{"formula": "CaSc4Ga5", "sg": "P4/mmm", "case": "(110) surface, 9.5 Å film", "xc": "DFT (LDA)", "vacuum work function [eV]": 3.43}
{"formula": "GaMgPd2", "sg": "No. 225", "case": "(110) facet, 6.5 Å film", "xc": "DFT-r2SCAN", "remark": "doubtful", "vacuum work function [eV]": 4.38}
{"formula": "Nb5V", "sg": "No. 12", "case": "(110) facet, 6.1 Å film", "xc": "r²SCAN+SOC", "vacuum work function [eV]": 3.50}
{"formula": "PtSeTe", "sg": "No. 11", "case": "(010) facet, 7.8 Å film", "xc": "DFT-HSE06", "vacuum work function [eV]": 5.21}
{"formula": "PtRh2", "sg": "No. 62", "case": "(100) facet, 5.4 Å film", "xc": "DFT-HSE06", "vacuum work function [eV]": 5.02}
{"formula": "Sr2Cu", "sg": "C2/m", "case": "(010) surface, 8.6 Å film", "xc": "r²SCAN+D3(BJ)-ATM", "vacuum work function [eV]": 2.71}
{"formula": "HfPt3Pd4", "sg": "Immm", "case": "(010) surface, 6.0 Å film", "xc": "DFT-HSE06", "vacuum work function [eV]": 4.78}
{"formula": "Cu4LaSc", "sg": "No. 191", "case": "(10-10) facet, 14.6 Å film", "xc": "DFT-PBEsol", "vacuum work function [eV]": 4.03}
{"formula": "Ti4RuAg", "sg": "P4/mmm", "case": "(110) surface, 6.4 Å film", "xc": "DFT-PBEsol", "vacuum work function [eV]": 4.17}
{"formula": "Co2Hf2Zn", "case": "(010)-oriented film, about 10 Å thick (on the ordered crystal's own axes), with Fe for the outermost Co", "xc": "DFT-r2SCAN", "remark": "doubtful", "vacuum work function [eV]": 4.03}
{"formula": "Pd2In", "sg": "Pnma", "case": "(010) surface, 6.3 Å film", "xc": "DFT-HSE06", "remark": "doubtful", "vacuum work function [eV]": 4.45}
{"formula": "AgCuSn", "sg": "F-43m", "case": "(110) surface, 6.4 Å film", "xc": "optB86b-vdW", "remark": "doubtful", "vacuum work function [eV]": 4.55}
{"formula": "GeMoSi", "sg": "No. 129", "case": "(101) facet, 12.4 Å film", "xc": "DFT-HSE06", "vacuum work function [eV]": 4.91}
{"formula": "Ga2Nb3Ti", "case": "(010)-oriented film, about 13 Å thick (on the ordered crystal's own axes)", "xc": "DFT-r2SCAN", "vacuum work function [eV]": 4.34}
{"formula": "B4Fe3", "sg": "No. 71", "case": "(010) facet, 4.4 Å film", "xc": "GAM", "vacuum work function [eV]": 5.03}
{"formula": "Mo6Nb", "sg": "No. 148", "case": "(10-10) facet, 10.2 Å film", "xc": "DFT-PBEsol", "vacuum work function [eV]": 4.36}